DFT results

- Zr₃TeSe in I4mm: r2SCAN+rVV10 formation energy -1.03 eV/atom
- Sr12Ga8Al6O32Te in I-4: r2SCAN formation energy -2.83 eV/atom
- Sr₂MgH₂O₂ in I4/mmm: HSE06 formation energy -1.78 eV/atom
- MgMn₄N₅ in P1: r2SCAN formation energy -0.52 eV/atom
- CdInAlGeP₄ in I4̄: HSE06 formation energy -0.34 eV/atom
- Li₂SrBr₄ in P4₁22: HSEsol formation energy -1.94 eV/atom
- NaTi₁₂B₆N₆S₆ in P6̄2m: r2SCAN formation energy -1.51 eV/atom
- Mg5Rh2Pd in Immm: LDA formation energy -0.45 eV/atom